DFT results

Q: What does HSE06 on r²SCAN geometries give for an O atom (neighbours Ga at 1.86 Å (which has 4 O), Ga at 1.91 Å (5 O), In at 2.14 Å (6 O); 3.73 Å from the defect) at an O vacancy (charge +2; the missing O was bonded to 1 In and 2 Ga; nearest metals Ga at 2.5 Å, In at 2.7 Å, In at 3.4 Å, Ga at 3.6 Å and Ga at 3.7 Å) in amorphous In-Ga oxide (In:Ga = 1:5) (remark: such values missed their lab check; a learned potential made the glass; includes a lasting rearrangement of the glass)?
A: The oxygen-17 quadrupolar coupling C_Q is 4.80 MHz and the asymmetry parameter of the nuclear quadrupole interaction is 0.23.